When SrHfO3/LaScO3 on SrHfO3(001) is calculated with a dielectric-dependent hybrid with spin–orbit coupling (remark: this method failed a lab check: barrier for electrons), the electron barrier from the first layer into the second is 0.173 eV.

We ran r²SCAN+rVV10 on Y2MoO6(110) covered by Sr3P2O8(0001) and found that its work of separation is 0.62 J/m², its shortest distance across is 2.22 Å and its interface dipole is -2.88 eV.